DFT results

Crystal & Theory & Remark & Dissociation energy at 0 K [eV] \\
\hline
gas-phase fragmentation of LaBr2⁺ to Br⁺ and neutral LaBr & ωB97M-V//ωB97X-D3(BJ) & not checked against measurements; a ground state's spin is unsure; spin-contaminated & 10.28 \\